DFT results

At the RPBE + transition-state theory with r²SCAN vibrations level, atomic silicon adsorbed on the Si-terminated (101) surface of MoSi2 in the C11b structure (bulk-truncated surface, most stable termination) (remark: the same calculation in r2SCAN missed its lab check on pure metals' adatoms; this ideal face wouldn't be stable in equilibrium) shows a log10 of the defect diffusivity along [010] in cm²/s at 300 °C of -5.9.